First-principles data

Crystal & Symmetry & Case & Method & Remark & Highest phonon wavenumber at q = 0 (without LO–TO splitting) [1/cm] \\
\hline
HfSSe & P3m1 & +2% uniaxial strain along [11-20] & PBE+D3(BJ) & without LO-TO splitting & 300 \\
In$_3$ZrN$_4$ & #221 & - & DFT-PBEsol & without LO-TO splitting & 460 \\